Compound; Space group; Case; Functional; Remark; Result
AlVMoO7; #62; mobile holes (h⁺); r2SCAN + spin-orbit coupling; -; "Seebeck coefficient (1e+18 cm⁻³ doping, 900 K) 821 μV K⁻¹; Seebeck coefficient (1e+19 cm⁻³ doping, 900 K) 623 μV K⁻¹; Seebeck coefficient (1e+20 cm⁻³ doping, 900 K) 425 μV K⁻¹; Seebeck coefficient (1e+21 cm⁻³ doping, 900 K) 232 μV K⁻¹"
sodium zinc orthosilicate (Na2ZnSiO4); #7; n-type conduction; HSE06 + spin-orbit coupling; -; "Seebeck coefficient (1e+18 cm⁻³ doping, 900 K) -530 μV K⁻¹; Seebeck coefficient (1e+19 cm⁻³ doping, 900 K) -334 μV K⁻¹; Seebeck coefficient (1e+20 cm⁻³ doping, 900 K) -152 μV K⁻¹"
Ba(PF6)2; P-4m2; holes; HSE06 + spin-orbit coupling; The holes are so heavy that they may hop rather than move in bands, which the calculation assumes; "Seebeck coefficient (1e+18 cm⁻³ doping, 900 K) 878 μV K⁻¹; Seebeck coefficient (1e+19 cm⁻³ doping, 900 K) 679 μV K⁻¹; Seebeck coefficient (1e+20 cm⁻³ doping, 900 K) 481 μV K⁻¹; Seebeck coefficient (1e+21 cm⁻³ doping, 900 K) 281 μV K⁻¹"
In2AlAsSe3; #8; n-type conduction; HSE06 + spin-orbit coupling; -; "Seebeck coefficient (1e+18 cm⁻³ doping, 900 K) -409 μV K⁻¹; Seebeck coefficient (1e+19 cm⁻³ doping, 900 K) -221 μV K⁻¹; Seebeck coefficient (1e+20 cm⁻³ doping, 900 K) -95 μV K⁻¹"
strontium zinc oxide (SrZnO2); #33; n-type conduction; HSE06 + spin-orbit coupling; -; "Seebeck coefficient (1e+18 cm⁻³ doping, 900 K) -507 μV K⁻¹; Seebeck coefficient (1e+19 cm⁻³ doping, 900 K) -312 μV K⁻¹; Seebeck coefficient (1e+20 cm⁻³ doping, 900 K) -135 μV K⁻¹"
HfZr2Pd4Sb4; #121; mobile holes (h⁺); r2SCAN + spin-orbit coupling; The undoped crystal's own electrons and holes change the coefficient by 10 μV/K or more up to 10¹⁸ per cm³ at 600 K and up to 10¹⁹ at 900 K, and the second set's often at heavier doping and lower temperature too. Those values hang on the gap, and on giving electrons and holes the same relaxation time. HSE06 gives these bands a gap of 0.77 eV; "Seebeck coefficient (1e+18 cm⁻³ doping, 900 K) 38 μV K⁻¹; Seebeck coefficient (1e+19 cm⁻³ doping, 900 K) 429 μV K⁻¹; Seebeck coefficient (1e+20 cm⁻³ doping, 900 K) 339 μV K⁻¹; Seebeck coefficient (1e+21 cm⁻³ doping, 900 K) 154 μV K⁻¹"
ZnAs2; P21/c; electrons; r2SCAN + spin-orbit coupling; The undoped crystal's own electrons and holes change the coefficient by 10 μV/K or more up to 10¹⁸ per cm³ at 600 K and up to 10¹⁹ at 900 K, and the second set's often at heavier doping and lower temperature too. Those values hang on the gap, and on giving electrons and holes the same relaxation time. r2SCAN usually makes a gap too narrow. HSE06 gives these bands a gap of 0.91 eV; "Seebeck coefficient (1e+18 cm⁻³ doping, 900 K) -155 μV K⁻¹; Seebeck coefficient (1e+19 cm⁻³ doping, 900 K) -315 μV K⁻¹; Seebeck coefficient (1e+20 cm⁻³ doping, 900 K) -201 μV K⁻¹; Seebeck coefficient (1e+21 cm⁻³ doping, 900 K) -90 μV K⁻¹"
delafossite AgInO2; R-3m; holes; HSE06 + spin-orbit coupling; -; "Seebeck coefficient (1e+18 cm⁻³ doping, 900 K) 821 μV K⁻¹; Seebeck coefficient (1e+19 cm⁻³ doping, 900 K) 623 μV K⁻¹; Seebeck coefficient (1e+20 cm⁻³ doping, 900 K) 425 μV K⁻¹; Seebeck coefficient (1e+21 cm⁻³ doping, 900 K) 225 μV K⁻¹"